Compound	Space group	Theory	Maximum local moment m$_{max}$ [Bohr magnetons]	Saturation magnetic polarisation J$_s$ [T]	abs((N_↑ − N_↓)/(N_↑ + N_↓)) at E$_F$ [%]	Lowest energy among non-FM spin configurations, referenced to FM [meV per magnetic atom]
Np3Ru4In5	P4/mmm	DFT-PBE	3.87	0.43	50	3